Calculations on orthorhombic Ga<sub>2</sub>AlN<sub>3</sub> [Imm2] ((001) plane strained biaxially by +1.5%, remaining dimensions unchanged) with PET-OMat-S (machine-learned potential) yield an energy relative to the unstrained structure of 6.129 meV per atom and an average in-plane stress (tensile positive) of 5.572 GPa.
With PET-MAD-S 1.6 (machine-learned potential), we obtain for ZrHfGe2Si2 [C2] (-1.5% uniaxial strain along [001]) an energy relative to the unstrained structure of 2.672 meV per atom and a uniaxial stress (tension positive) of -3.403 GPa.
With SevenNet-0 (machine-learned potential), we obtain for tetragonal ZnMg<sub>2</sub>O<sub>3</sub> [I4/mmm] (under biaxial strain of -0.8% in the (001) plane) an energy relative to the unstrained structure of 1.036 meV per atom and an average in-plane stress (tensile positive) of -2.147 GPa.
Calculations on trigonal AlGa<sub>3</sub>In<sub>2</sub>Sb<sub>6</sub> [P3m1] (under biaxial strain of +1% in the (0001) plane) with PET-MAD-S 1.6 (machine-learned potential) yield an energy relative to the unstrained structure of 2.040 meV per atom and an average in-plane stress (tensile positive) of 1.030 GPa.